La3InGe in Fmmm was studied in DFT-PBEsol, where its density of states within about 0.2 eV of the Fermi level equals 0.783 states/eV per atom.
Within HISS, EuGa (0 0 1) in C2/m (slab thickness = 10.5 Å) is found to have a density of states within about 0.2 eV of the Fermi level of 0.493 states/eV per atom, a spin polarisation near the Fermi level of -12.03 % and a largest spin moment on one atom of 7.028 μB.
Ca2Ni in Cmcm was studied in DFT-HSE06, where its density of states within about 0.2 eV of the Fermi level equals 0.507 states/eV per atom.
ZrNiAuAl (11-20) in P-3m1 (slab thickness = 10.6 Å) was studied in DFT-HSE06, where its density of states within about 0.2 eV of the Fermi level equals 0.404 states/eV per atom.
HfIr2In (1 0 0) in I4/mmm (slab thickness = 4.3 Å) was studied in optB88-vdW (remark: doubtful), where its density of states within about 0.2 eV of the Fermi level equals 0.748 states/eV per atom.
Within optPBE-vdW, Ba2Pd6GeAs (11-20) in R-3m (slab thickness = 13.3 Å) is found to have a density of states within about 0.2 eV of the Fermi level of 0.299 states/eV per atom.
Within rVV10, a nanosheet of AgSb2F12 in P-1 (thickness of 2 layers) is found to have a density of states within about 0.2 eV of the Fermi level of 0.358 states/eV per atom.
A film, in (001) orientation, of MgYPd (around 13 Å in thickness, indices relative to the ordered structure's axes, outermost Y exchanged for Lu) was studied in DFT-HSE06, where its density of states within about 0.2 eV of the Fermi level equals 0.558 states/eV per atom.